DFT (r2SCAN) gives the (010) surface of MgAu3Zn4 [C2/m] (9.1 Å film) a calculated Eg of 0.00 eV.
hybrid DFT (HSE06) predicts that neutral Na on the Y site (site 2 of 2) in monoclinic Na1 O2 Y1 [C2/c, No. 15] (32 atoms per supercell) has a calculated width of the largest electronic gap close to EF of 5.009 eV, a calculated occupied-unoccupied gap of 0.427 eV, a net magnetic moment of the simulation cell (spin only) of 2 μB and a largest single-site spin moment (m_max) of 0.434 μB.
DFT (r2SCAN) predicts that a neutral Al monovacancy (next to 6 Ni) in trigonal Al2 Cu1 Hf2 Ni3 [P3m1, No. 156] (32 atoms per supercell) has an average DOS within approximately ±0.4 eV of the Fermi level of 0.517 states/eV per atom.
r2SCAN+D4 gives an isolated sheet of orthorhombic Ag1 C4 N3 [Ima2, No. 46] (layer count 2) an E_vac − E_CBM of 2.63 eV.
MS-PBEl predicts that the (0001) surface of Ag3Ga2 [R-3] (10.7 Å film) has an average DOS within approximately ±0.2 eV of the Fermi level of 0.280 states/eV per atom.
hybrid DFT (HSE06) predicts that a (101)-oriented surface of tetragonal Fe2 Ni1 Pt3 [P4/mmm, No. 123] (10.4 Å thick layer) has a magnetic moment per atom of 1.52 μB per atom.
DFT (PBEsol) gives the (10-10) surface of YRh4Ga2Al [R-3m] (3.7 Å film) an average DOS within approximately ±0.2 eV of the Fermi level of 0.542 states/eV per atom.
hybrid DFT (HSE06) gives a neutral Al monovacancy in hexagonal Al1 N2 Si1 Ti4 [P-6m2, No. 187] (32 atoms per supercell) an average DOS within approximately ±0.4 eV of the Fermi level of 0.404 states/eV per atom.
DFT (PBEsol) predicts that Mg substituting for Fe in Rb3FeO3 [C2/m] (1 in 6) has a calculated occupied-unoccupied gap of 0.017 eV.
DFT (r2SCAN) gives orthorhombic B1 Ni2 [Pnma, No. 62] an average DOS within approximately ±0.4 eV of the Fermi level of 0.576 states/eV per atom.
optB88-vdW predicts that neutral Pt on the Nb site (site 2 of 2) in a sheet of Nb2 Pt1 S8 Sn1 (36-atom host supercell, chemical potentials taken from the elemental phases) (remark: doubtful: it includes the strain energy of another functional's geometry) has a defect formation enthalpy ΔHf of 2.29 eV.
MACE-MPA-0 (machine-learned potential) gives a neutral Ca monovacancy in orthorhombic Ca1 Cu2 In1 [Pmma, No. 51] (32-atom host supercell, chemical potentials taken from the elemental phases) a defect formation enthalpy ΔHf of 2.02 eV.
PET-OMat-S (machine-learned potential) gives a neutral Ga monovacancy (site 3 of 3) in tetragonal Al3 Ga4 Sr2 Zn1 [P-4m2, No. 115] (30-atom host supercell, chemical potentials taken from the elemental phases) a defect formation enthalpy ΔHf of 1.59 eV.
optB86b-vdW gives an isolated sheet of monoclinic Pt1 Se3 Te1 V1 [Pm, No. 6] (layer count 1) (remark: doubtful) a workfunction of 5.06 eV.
GW (G₀W₀@r2SCAN) predicts that triclinic Ca5 Ge3 O11 [P-1, No. 2] has a calculated width of the largest electronic gap close to EF of 5.745 eV and a calculated occupied-unoccupied gap of 5.745 eV.
r2SCAN+SOC gives rhombohedral Al1 Ru4 Ta2 Ti1 [R-3m, No. 166] (remark: doubtful: it includes the strain energy of another functional's geometry) a formation energy from the elements of -0.73 eV atom⁻¹.
MS-B86bl predicts that a neutral P-on-As antisite in Ba3As2P [P-62m] (36-atom cell, from the pure elements) (remark: doubtful: it includes the strain energy of another functional's geometry) has a defect formation enthalpy ΔHf of 0.13 eV.
mBEEF gives orthorhombic F3 Li2 Rb1 [Immm, No. 71] (remark: doubtful: it includes the strain energy of another functional's geometry) a formation energy from the elements of -3.07 eV atom⁻¹.
hybrid DFT (HSE06) predicts that trigonal Co7 Cu7 Ru2 [P3m1, No. 156] has an average DOS within approximately ±0.4 eV of the Fermi level of 0.340 states/eV per atom, a spin polarization around the Fermi energy of -12.55 % and a largest single-site spin moment (m_max) of 2.131 μB.
DFT (r2SCAN) predicts that Se substituting for Te in CdAlBiTe [R3m] (1 in 7) has a unit-cell parameter a of 4.529 angstrom, a c-axis length of 22.36 angstrom, an average distance from the dopant site to its 4 nearest neighbors of 2.650 angstrom and a per-atom volume change ΔV/V0 of -1.433 %.
TM gives a (010)-oriented surface of monoclinic Al1 B1 N2 [Pc, No. 7] (5.6 Å thick layer) an IP of 5.04 eV.
PBEsol+SOC predicts that tetragonal Bi1 Mn1 O4 [I41/amd, No. 141] has a magnetic moment per atom of 0.33 μB per atom.
hybrid DFT (HSE06) predicts that a (10-10)-oriented surface of rhombohedral Ag2 In4 La1 Pd1 [R-3m, No. 166] (6.7 Å thick layer) has a workfunction of 3.96 eV.
hybrid DFT (HSE06) gives a (10-10)-oriented surface of 2H-CuAlO2 [P63/mmc, No. 194] (4.9 Å thick layer) an E_vac − E_CBM of 2.65 eV.
r2SCAN+D3(BJ) predicts that an isolated sheet of rhombohedral Ca1 P1 S3 [R-3, No. 148] (layer count 2) has a calculated direct band gap of 3.189 eV.
hybrid DFT (HSE06) gives a (10-10)-oriented surface of trigonal Mg2 Pd2 Sc1 [P-3m1, No. 164] (11.7 Å thick layer) (remark: doubtful: it includes the strain energy of another functional's geometry) a γ_surf of 1.20 J m⁻².
DFT (r2SCAN) predicts that a (110)-oriented surface of cubic Rh1 Sn1 Zn1 [F-43m, No. 216] (6.4 Å thick layer) has a calculated Eg of 0.00 eV.
DFT (r2SCAN) predicts that neutral interstitial O in trigonal Mn2 O6 Ti1 [P-31m, No. 162] (27 atoms per supercell) (remark: not the ground state) has a net magnetic moment of the simulation cell (spin only) of 18 μB and a largest single-site spin moment (m_max) of 2.574 μB.
hybrid DFT (HSE06) predicts that a Pd atom occupying a Co lattice site (site 1 of 3) in trigonal Co4 Nb1 W1 [P-3m1, No. 164] (1 in every 24 substituted) has an average DOS within approximately ±0.4 eV of the Fermi level of 0.758 states/eV per atom.
DFT (r2SCAN) gives orthorhombic Ag1 Rh2 Y5 [Fmmm, No. 69] an average DOS within approximately ±0.4 eV of the Fermi level of 0.846 states/eV per atom.
r2SCAN+rVV10+SOC predicts that a neutral H interstitial in ScCu9In2 [C2/m] (36-atom cell) has an average DOS within approximately ±0.4 eV of the Fermi level of 0.426 states/eV per atom.
hybrid DFT (HSE06) predicts that monoclinic C1 Ge1 Si4 Sn2 [Pm, No. 6] has an average DOS within approximately ±0.4 eV of the Fermi level of 0.057 states/eV per atom.